First-principles data

* monoclinic As2Te3: HSE06+D3(BJ) calculated smallest direct gap 0.858 eV [experiment: band gap 1.0 eV (monoclinic, 0 K)]
* K3TaSe4 (I-42m): HSEsol calculated smallest direct gap 3.339 eV
* Ga4AlB3Sb8 (Pmm2): TASK calculated smallest direct gap 0.183 eV
* SeO2Cl2 (Fdd2), under an applied pressure of 8 GPa: GLLB-SC calculated smallest direct gap 4.109 eV